DFT results

| compound | case | functional | nearest-neighbour Ag–Mo spacing (minimum) [Å] | Bader-analysis charge state of the silver solute (negative = electrons gained) [e] | grain boundary expansion relative to the clean boundary, measured along the boundary normal [Å] |
|---|---|---|---|---|---|
| Ag at the Σ13 (510)[001] symmetric tilt grain boundary in bcc Mo | substituting for Mo, 1.32 solute atoms per nm² | DFT-r2SCAN | 2.94 | -0.46 | 0.05 |